tetragonal SnO2(101) on a rhombohedral CaPtF6(11-20) substrate was studied in r²SCAN+rVV10, where its ideal work of separation equals 0.978 J m-2, its shortest distance across the interface equals 2.10 angstrom and its interface dipole potential step ΔV equals -0.307 eV.
cubic GaP(111)B on a trigonal SnS2(0001) substrate was studied in r²SCAN+rVV10, where its ideal work of separation equals 0.543 J m-2, its shortest distance across the interface equals 2.30 angstrom and its interface dipole potential step ΔV equals -0.757 eV.
the cubic YP(100)/cubic GaP(100) interface, coincidence cell 2 was studied in r²SCAN+rVV10 with HSE06 band edges (remark: this method failed a lab check: a barrier's change between two metals on one substrate), where its barrier height ΦBn equals 1.99 eV and its barrier height ΦBp equals 0.225 eV.
a ZnS0.1875Se0.5Te0.3125/ZnSe heterostructure, pseudomorphic on ZnSe(001) was studied in HSE06 + SOC, where its CBO (ZnSe relative to ZnS0.1875Se0.5Te0.3125) equals -0.0724 eV, its VBO (ZnS0.1875Se0.5Te0.3125 relative to ZnSe) equals 0.442 eV, its calculated band gap of ZnS0.1875Se0.5Te0.3125 equals 1.95 eV and its calculated band gap of ZnSe equals 2.32 eV.